La2NiSb [Pnma], (010) face, 9.0 Å thick by HSE06 (remark: doubtful: it includes the strain energy of another functional's geometry) → surface energy 1.05 J m-2
Sc5FeZn4 [P4/mmm] by SevenNet-l3i5 (machine-learned potential) (remark: without LO-TO splitting) → maximum zone-center phonon frequency (no LO-TO splitting) 244 cm⁻¹
Pd2SeTe3 [P21] by r2SCAN+rVV10 (remark: doubtful: it includes the strain energy of another functional's geometry) → formation energy from the elements -0.28 eV/atom
Pd8SbSe2 [C2/m], (100) surface, 7.0 Å film by PET-MAD-S 1.6 (machine-learned potential) → surface energy 0.69 J m-2
Zn3TeSe2 [I2_12_12_1] by mBJ → m_e* 0.15 mₑ
La7Ir2Te2 [Imm2], neutral vacancy on the lanthanum sublattice (VLa) (site 1 of 4), vs. pure elements, 33 atoms/cell by PBEsol → ΔE_f 1.87 eV
Nb5Te4 [I4/m], vanadium replacing niobium (7-fold site), 1 in every 15 substituted by r2SCAN → density of states within about 0.4 eV of the Fermi energy 0.599 states/eV per atom
ferroelectric LiNbO3 [R3c], Ca substituting for Nb, 1 in 8 by HSE06 → theoretical energy of the lowest unoccupied state relative to the highest occupied state 2.482 eV, net spin magnetic moment per cell 3 μ_B, maximum site-projected spin moment 0.709 μ_B
Hf3Sc3Ru4Ga2 [I4/mmm] by r2SCAN → transverse elastic wave velocity in the polycrystal 2.884 km/s, θ_D from elastic constants 370.2 K
ordered Sb2Se0.5Te2.5 [P2/m] by HSE06+D3 → theoretical VBM–CBM gap 0.34 eV
Ac2Cu2O5 [C2/m], (110) face, 7.8 Å thick by SG4 → E_vac − E_CBM 2.58 eV
Mg2AuAg [P4/mmm], calcium replacing magnesium (CaMg), 1 in every 16 substituted by PBEsol → substitution energy 0.16 eV
K6H4ClF [C2/m] by r2SCAN → incompressibility 17 GPa
ordered Al0.25In0.75O [Amm2] by r2SCAN → m_e* 0.22 mₑ
Ti10PtSb5 [I422], neutral Ti-on-Sb antisite (next to 10 Ti), 32-atom cell by LDA → density of states within about 0.4 eV of the Fermi energy 1.049 states/eV per atom
SnGe2 [Imma], (110) surface, 11.9 Å film, hydrogen-capped by r2SCAN → ionization energy 4.67 eV
Cu3AsS4 [P-43m], nitrogen replacing sulfur (NS), 1 in every 16 substituted by PET-OMAD-S (machine-learned potential) → substitution energy 1.76 eV
Fe2Co4CGe2 [I4/mmm], (101) face, 8.3 Å thick by r2SCAN (remark: doubtful: it includes the strain energy of another functional's geometry) → surface energy 1.13 J m-2
TiAs2-type HfSb2, (010) face, 11.2 Å thick by r2SCAN (remark: doubtful) → density of states within about 0.2 eV of the Fermi energy 0.369 states/eV per atom
Ta4W, (100) surface slab, film thickness ~7 Å, {210}-oriented with respect to the parent cubic axes by r2SCAN → vacuum work function 4.04 eV
Sc2Rh5B2Ge [P4/mbm], Zr substituting for Sc, 1 in 8 by HSE06 → density of states within about 0.4 eV of the Fermi energy 0.181 states/eV per atom
Nb6WC2N5 [P1] by HSE06 → density of states within about 0.4 eV of the Fermi energy 0.265 states/eV per atom
CaI2 [R-3m], tellurium replacing iodine (TeI), 1 in every 24 substituted by HSE06+D3 → theoretical largest energy gap near the Fermi level 2.744 eV, theoretical energy of the lowest unoccupied state relative to the highest occupied state 1.484 eV, net spin magnetic moment per cell 1 μ_B; vs lab value: undoped CaI2 (P-3m1): band gap = 6.0 eV
Be2GeSiAsP3 [P1] by MACE-MPA-0+D3(BJ) (machine-learned potential) → transverse elastic wave velocity in the polycrystal 3.842 km/s, θ_D from elastic constants 493.8 K
In3Ga2As3Sb2 [Imm2], (010) surface, 8.7 Å film by LDA → ionization energy 4.56 eV
Ga4As3Sb [Pm] by HSE06 → volume 24.3 Å^3/atom
Ba2AgZn3Sb4 [C222] by v2-sregTM → density of states within about 0.4 eV of the Fermi energy 0.239 states/eV per atom
CdTe [Pmmn], (100) face, 11.5 Å thick by PBEsol+D3 → E_vac − E_CBM 4.00 eV; vs lab value: CdTe (cubic, F-43m): electron affinity = 4.28 eV
Ca3Mg2In2, (001) film, about 10 Å thick (on the ordered crystal's own axes), with Ba for the outermost Ca by HSE06 → density of states within about 0.2 eV of the Fermi energy 0.539 states/eV per atom
PdNiF2 [R-3m], (11-20) face, 7.1 Å thick by PBEsol → surface energy 0.65 J m-2
FeCo4 [I4/m], (101) surface, 7.6 Å film by PBEsol → vacuum work function 4.61 eV
VRu3Si2 [P4/mmm], (110) face, 8.2 Å thick by HSE06 (remark: doubtful) → vacuum work function 4.71 eV